First-principles data

formula  system  theory  remark  result
free pair of neutral zinc and rhenium atoms  lowest electronic state obtained, classical binary collision, repulsive part of the potential only, rhenium on zinc at rest, incident energy in the lab frame  scalar-relativistic r²SCAN  not checked against measurements  nuclear stopping cross section (at 385 eV) 652 eV Å²; nuclear stopping cross section (at 1154 eV) 1250 eV Å²; nuclear stopping cross section (at 3848 eV) 2400 eV Å²; nuclear stopping cross section (at 11544 eV) 4070 eV Å²
free pair of neutral molybdenum and rhodium atoms  lowest electronic state obtained, classical binary collision, repulsive part of the potential only, rhodium on molybdenum at rest, incident energy in the lab frame  scalar-relativistic r²SCAN  not checked against measurements  nuclear stopping cross section (at 207 eV) 461 eV Å²; nuclear stopping cross section (at 622 eV) 932 eV Å²; nuclear stopping cross section (at 2072 eV) 1840 eV Å²; nuclear stopping cross section (at 6217 eV) 2970 eV Å²
free pair of neutral oxygen and arsenic atoms  lowest electronic state obtained, classical binary collision, repulsive part of the potential only, oxygen on arsenic at rest, incident energy in the lab frame  scalar-relativistic r²SCAN  not checked against measurements  nuclear stopping cross section (at 121 eV) 86.7 eV Å²; nuclear stopping cross section (at 364 eV) 154 eV Å²; nuclear stopping cross section (at 1214 eV) 239 eV Å²; nuclear stopping cross section (at 3641 eV) 321 eV Å²
free pair of neutral aluminum and vanadium atoms  lowest electronic state obtained, classical binary collision, repulsive part of the potential only, aluminum on vanadium at rest, incident energy in the lab frame  scalar-relativistic r²SCAN  not checked against measurements  nuclear stopping cross section (at 153 eV) 214 eV Å²; nuclear stopping cross section (at 459 eV) 363 eV Å²; nuclear stopping cross section (at 1530 eV) 535 eV Å²; nuclear stopping cross section (at 4589 eV) 721 eV Å²
free pair of neutral silicon and vanadium atoms  lowest electronic state obtained, classical binary collision, repulsive part of the potential only, vanadium on silicon at rest, incident energy in the lab frame  scalar-relativistic r²SCAN  not checked against measurements  nuclear stopping cross section (at 281 eV) 396 eV Å²; nuclear stopping cross section (at 844 eV) 703 eV Å²; nuclear stopping cross section (at 2814 eV) 1050 eV Å²; nuclear stopping cross section (at 8441 eV) 1410 eV Å²
free pair of neutral titanium and chromium atoms  lowest electronic state obtained, classical binary collision, repulsive part of the potential only, chromium on titanium at rest, incident energy in the lab frame  scalar-relativistic r²SCAN  not checked against measurements  nuclear stopping cross section (at 209 eV) 295 eV Å²; nuclear stopping cross section (at 626 eV) 555 eV Å²; nuclear stopping cross section (at 2086 eV) 1020 eV Å²; nuclear stopping cross section (at 6259 eV) 1490 eV Å²
free pair of neutral iron and lanthanum atoms  lowest electronic state obtained, classical binary collision, repulsive part of the potential only, lanthanum on iron at rest, incident energy in the lab frame  scalar-relativistic r²SCAN  not checked against measurements  nuclear stopping cross section (at 349 eV) 563 eV Å²; nuclear stopping cross section (at 1046 eV) 1130 eV Å²; nuclear stopping cross section (at 3487 eV) 2150 eV Å²; nuclear stopping cross section (at 10462 eV) 3440 eV Å²
an isolated pair of neutral Kr and Zr atoms  lowest electronic state found, classical scattering by the repulsive part of the potential, Kr striking Zr at rest, by laboratory energy  scalar-relativistic r²SCAN  not checked against measurements  nuclear stopping cross section (at 192 eV) 485 eV Å²; nuclear stopping cross section (at 576 eV) 878 eV Å²; nuclear stopping cross section (at 1919 eV) 1510 eV Å²; nuclear stopping cross section (at 5756 eV) 2380 eV Å²
an isolated pair of neutral P and Sb atoms  lowest electronic state found, classical scattering by the repulsive part of the potential, P striking Sb at rest, by laboratory energy  scalar-relativistic r²SCAN  not checked against measurements; the basis may hold a barely bound electron too tightly  nuclear stopping cross section (at 3763 eV) 749 eV Å²
free pair of neutral krypton and cadmium atoms  lowest electronic state obtained, classical binary collision, repulsive part of the potential only, krypton on cadmium at rest, incident energy in the lab frame  scalar-relativistic r²SCAN  not checked against measurements  nuclear stopping cross section (at 175 eV) 421 eV Å²; nuclear stopping cross section (at 524 eV) 793 eV Å²; nuclear stopping cross section (at 1745 eV) 1490 eV Å²; nuclear stopping cross section (at 5236 eV) 2320 eV Å²
free pair of neutral hydrogen and lanthanum atoms  lowest electronic state obtained, classical binary collision, repulsive part of the potential only, lanthanum on hydrogen at rest, incident energy in the lab frame  scalar-relativistic r²SCAN  not checked against measurements  nuclear stopping cross section (at 13880 eV) 268 eV Å²; nuclear stopping cross section (at 41641 eV) 368 eV Å²; nuclear stopping cross section (at 138803 eV) 444 eV Å²; nuclear stopping cross section (at 416409 eV) 439 eV Å²
an isolated pair of neutral V and Cu atoms  lowest electronic state found, classical scattering by the repulsive part of the potential, V striking Cu at rest, by laboratory energy  scalar-relativistic r²SCAN  not checked against measurements  nuclear stopping cross section (at 180 eV) 283 eV Å²; nuclear stopping cross section (at 540 eV) 519 eV Å²; nuclear stopping cross section (at 1802 eV) 922 eV Å²; nuclear stopping cross section (at 5405 eV) 1450 eV Å²